Simulation summary

Si(CH3)(OCH(CH2N(CH3)2)(CH3)) adsorbed on Cu(111) by rev-vdW-DF2 (remark: this method missed its lab check) => formation energy (against CH4(g), SiH4(g), H2O(g), NH3(g) and H2(g)) 2.98 eV